Computed values

| crystal | space group | case | method | remark | result |
|---|---|---|---|---|---|
| InP | F-43m | in uniaxial strain normal to (110), lateral lattice held | RPBE | - | true stress σ at a tensile strain of 18% 10.1 GPa; true stress σ at a tensile strain of 21% 10.4 GPa; true stress σ at a tensile strain of 24% 10.5 GPa; true stress σ at a tensile strain of 27% 10.3 GPa; true stress σ at a tensile strain of 30% 9.97 GPa |
| Ir | Fm-3m | in tension along [221], other stresses relaxed | DFT (PBEsol) | - | true stress σ at a tensile strain of 1% 6.29 GPa; true stress σ at a tensile strain of 2.5% 14.6 GPa; true stress σ at a tensile strain of 5% 25.8 GPa |
| NTa | P-6m2 | WC-type structure, in uniaxial strain normal to (0001), lateral lattice held | r2SCAN meta-GGA | past the first instability in r2SCAN | true stress σ at a tensile strain of 33% 116.8 GPa; true stress σ at a tensile strain of 36% 115.5 GPa; true stress σ at a tensile strain of 39% 112.2 GPa |
| Si | Fd-3m | ordered substitutional alloy with Sn occupying 1/16 of the Si sites, neutral Si15Sn cell of symmetry F-43m, in tension along [111], other stresses relaxed | r2SCAN meta-GGA | - | true stress σ at a tensile strain of 1% 1.78 GPa; true stress σ at a tensile strain of 2.5% 4.37 GPa; true stress σ at a tensile strain of 5% 8.41 GPa; true stress σ at a tensile strain of 7.5% 12.0 GPa; true stress σ at a tensile strain of 10% 15.0 GPa; true stress σ at a tensile strain of 12.5% 17.4 GPa |